* WCl5 on TiN(111) capped by 1 ML O in the N lattice sites of the next layer, undissociated, 1.08 molecules/nm²: r2SCAN+rVV10 (remark: an idealized termination; at best metastable, as a reacted form is lower in r2SCAN+rVV10) closest nonbonded contact between adsorbate Cl and surface Ti 3.82 Å, largest change in W-Cl bond length on adsorption -0.006 Å
* gaseous IrO2Br, name: bromodioxoiridium: ωB97X-D3(BJ) Ir–O distance (center to ligand) 1.665 Å, Ir–Br distance 2.348 Å, Br–Ir–O angle 110 °, angle between two Ir–O bonds 140 °